{"compound": "a-InGaZnO (In:Ga:Zn = 1:1:4)", "system": "O atom (bonded to 2 In and 2 Zn; 3.24 Å from the defect) at interstitial H (charge +1; as a hydroxyl; nearest metals Zn at 2.4 Å, Ga at 2.5 Å, Zn at 2.7 Å, Zn at 2.7 Å and Zn at 2.7 Å)", "method": "r2SCAN", "remark": "not checked against measurements; a learned potential made the glass; includes a lasting rearrangement of the glass; without the cell's charged background, about 0.2 eV higher per unit of positive charge; with the core hole its sign may differ", "ΔE_B(O 1s, initial state) with respect to the pristine-film O average [eV]": -0.02, "ΔE_B(O 1s, initial state) with respect to the same site in the defect-free cell [eV]": 0.01}
{"compound": "zinc- and silicon-codoped wurtzite GaN, with 8.33% and 8.33% of cation sites occupied, respectively", "system": "film orientation (0001), 0% biaxial strain, single quasi-random Ga40Zn4Si4N48 supercell, mono-domain", "method": "r2SCAN+rVV10", "remark": "this method missed its lab check", "effective piezoelectric coefficient d33,f of a clamped film along the film normal [pm/V]": 1.88}
{"compound": "amorphous Ga2O3", "system": "Ga atom (neighbours O at 1.89, 1.99, 2.01 and 2.02 Å; nearest metal Ga at 3.10 Å; 2.43 Å from the defect) with the most spin in its sphere at an O vacancy holding two H (charge +1; as one H on metal and a hydroxyl; the missing O was bonded to 3 Ga; nearest metals Ga at 1.9 Å, Ga at 1.9 Å, Ga at 2.5 Å, Ga at 3.3 Å and Ga at 3.5 Å)", "method": "HSE06 on r2SCAN geometries", "remark": "not checked against measurements; a learned potential made the glass; this method's Ga and In couplings were 30 to 70% too small in two measured radicals; the isotropic part lacks core polarization; this form is never the stable one in HSE06", "isotropic average Tr(A)/3 of the ⁶⁹Ga hyperfine tensor [MHz]": 3988, "smallest-magnitude principal value of the ⁶⁹Ga hyperfine tensor [MHz]": 3927, "principal value of A(⁶⁹Ga) with the second-largest magnitude [MHz]": 3930, "gallium-69 principal hyperfine parameter A of largest magnitude [MHz]": 4107}
{"compound": "diamond cubic Si", "space_group": "Fd-3m", "system": "C on Si's site next to interstitial C, charge 0, D2d symmetry, atom: the other of the defect's two C, with 1 C and 2 Si as neighbours", "method": "r2SCAN", "remark": "the ground state's spin is unsure", "largest wavenumber from the one-atom partial Hessian (rest of the lattice frozen) [cm^-1]": 870, "single-atom vibrational frequency along the axis of intermediate stiffness with all other atoms frozen [cm^-1]": 681, "lowest principal Einstein frequency of the atom with the rest of the lattice held fixed [cm^-1]": 354}
{"compound": "am-HfO2 with 6.7 F per nm² of surface", "system": "reaction Hf* + 4 F* + 3 HCl(g) → Hf vacancy + HfFCl3(g) + 3 HF(g) at a top Hf atom (originally bonded to 5 F and 1 O), surface area of 1.19 nm² per cell", "method": "HSE06-D3(BJ)//r2SCAN+rVV10", "remark": "r2SCAN+rVV10 missed its lab check on which materials etch; one patch of a glass that a learned potential made; the surface is metastable, as it has a lower form", "overall reaction energy per atom removed [eV]": 4.35}
{"compound": "gallium monoarsenide", "space_group": "F-43m", "system": "C_Ga at the As core of the 90° Shockley partial dislocation, Burgers vector 1/6⟨112⟩, line along ⟨110⟩, glide plane (111), core structure: glide set, with the double-period reconstruction, one defect per 16.0 Å of line", "method": "r2SCAN", "remark": "this method missed its lab check in Si; the core shifts or is rebuilt, so it depends on the defects' spacing; includes the potential of a charged line, which depends on the cell", "defect–dislocation binding energy at E_F = E_V + 0.2 eV, positive for attraction [eV]": 0.42, "defect–dislocation binding energy at E_F = E_V + 0.82 eV, positive for attraction [eV]": 2.15}
{"compound": "isolated neutral Ca–W atom pair", "system": "lowest state identified, atoms colliding head-on, vs. initial relative kinetic energy", "method": "scalar-relativistic CCSD(T)", "remark": "not checked against measurements; lacks spin-orbit coupling, which matters here", "minimum interatomic separation R_min in a collision at 1 eV [Å]": 2.212, "minimum interatomic separation R_min in a collision at 10 eV [Å]": 1.602, "minimum interatomic separation R_min in a collision at 30 eV [Å]": 1.358, "minimum interatomic separation R_min in a collision at 100 eV [Å]": 1.077}
{"compound": "bare W(110)", "system": "methoxo(methyl)bis(methylcyclopentadienyl)hafnium adsorbed on a full inhibitor layer of ethanol (bound by EtOH → C2H5O* + ½ H2; 6.7 per nm²), 1.48 nm² cell", "method": "transition-state theory on optB88-vdW//r2SCAN+rVV10", "remark": "not checked against measurements; with estimated vibrations", "activation energy for molecular desorption from the Arrhenius equation at 250 °C [eV]": 0.84, "150 °C rate constant for desorption as the intact molecule, as log10(k/s⁻¹)": 8.7, "250 °C rate constant for desorption as the intact molecule, as log10(k/s⁻¹)": 10.7, "350 °C rate constant for desorption as the intact molecule, as log10(k/s⁻¹)": 12.0}
{"compound": "anatase TiO2(001) without adsorbates", "system": "etch step CF4(g) → CF3 (on 1 O and 1 Ti) + F (on 1 Ti) (CF4 breaking its C-F bond), surface area of 1.28 nm² per cell", "method": "rev-vdW-DF2//r2SCAN+rVV10", "remark": "not checked against measurements", "ΔE_ads before reaction (negative if bound) [eV]": -0.14, "energy of reaction, separated reactants to product [eV]": -2.36}
{"compound": "α-cristobalite SiO2(101) surface with a single-silanol density of 4.9 nm⁻²", "system": "reaction O-H* + AlEt3 → O-AlEt2* + C2H6 (first ligand exchange), A = 1.63 nm² per surface cell", "method": "RPBE//r2SCAN+rVV10", "remark": "not checked against measurements", "adsorption energy of the reactant before it reacts (negative values mean binding) [eV]": -0.01, "reaction energy from separated reactants to separated products [eV]": -1.53, "reaction energy ΔE, separated reactants → separated products, at the most favorable site found [eV]": -1.91, "energy of reaction from isolated reactants to adsorbed products, before any product desorbs [eV]": -1.38, "energy needed to release the adsorbed product into the gas phase [eV]": -0.15}
{"compound": "conversion of Zn(C2H5)* + H* to Zn* + C2H6* over the copper (111) surface", "method": "harmonic transition-state theory on optB88-vdW//rev-vdW-DF2", "remark": "the same calculation in rev-vdW-DF2 missed its lab check on barriers", "log10 of the forward rate constant in s⁻¹ at 200 °C, per site at unit coverages": -2.3, "log10 of the forward rate constant in s⁻¹ at 300 °C, per site at unit coverages": 0.4, "log10 of the forward rate constant in s⁻¹ at 400 °C, per site at unit coverages": 2.3, "log₁₀(k_−1/s⁻¹), reverse step, per site with θ = 1 for each reacting adsorbate, T = 300 °C": -3.6}
{"compound": "complexation equilibrium [InF4(H2O)2]⁻(aq) + F⁻(aq) ⇌ [InF5(H2O)]²⁻(aq) + H2O", "method": "r2SCAN-D4/SMD//B3LYP-D4 with no outer waters", "remark": "the same calculation in ωB97M-V/SMD missed its lab check; the method's mean absolute error on like measurements is 8.8 log units", "log₁₀ K_bind (25 °C)": 11.4}
{"compound": "bare Mo(110)", "system": "ordered monolayer of the phosphonic acid C12H24F3O3P (R-PO(OH)2 → RPO3H* + ½ H2, R = 12,12,12-trifluorododecyl)", "method": "r2SCAN+rVV10 on rev-vdW-DF2 geometries", "remark": "not checked against measurements; a small difference, which magnifies errors", "energy change per molecule added on taking the packing density from 3.58 to 4.09 per nm² (negative if energy is released) [eV]": -4.4, "energy change per molecule added on taking the packing density from 4.09 to 4.77 per nm² (negative if energy is released) [eV]": -4.9}
{"compound": "2H-tungsten(IV) sulfide", "system": "complex of a C substitutional on S and a S vacancy defect, 2H polytype, at the measured lattice, charge 0, atom: S with 3 W at 2.37 to 2.42 Å, 3.2 Å from the defect", "method": "r2SCAN", "ground-state Bader charge of S [e]": -0.68, "Δq_Bader(S) relative to the pristine bulk [e]": 0.01}
{"compound": "a-Al2O3 on a-InGa3Zn2O8", "system": "Ga atom (bonded to 4 O at 1.85 to 2.00 Å; 1.8 Å from the defect's centre; 0.8 Å into the amorphous Al2O3 from the interface) at an O vacancy with added 2 H (charge +4; 0.7 Å into the amorphous InGa3Zn2O8 from the interface) in a stack", "method": "HSE06 ΔSCF", "remark": "atoms' shifts narrowly missed their lab check; one small model of the interface; includes a wider rearrangement of the stack; the passivant doesn't stay bonded at the defect; includes this model's interface dipole", "ΔE_B(Ga 2p) referenced to the average line position inside the a-InGa3Zn2O8 layer without the defect [eV]": 1.63}
{"compound": "bare amorphous InGaZnO4", "system": "surface Zn atom (bonded to 3 O, and to N of the adsorbate; 1.5 Å below the adsorbate-free surface's top heavy atom) beside intact adsorbed SiMe3(NMe2), coverage 0.86 per nm²", "method": "PBEsol ΔSCF on r2SCAN+rVV10 geometries", "remark": "its lab check passed, but had no case like this; one small patch, and a learned potential made the glass", "ΔE_B(Zn 2p3/2) relative to the substrate line [eV]": 0.19}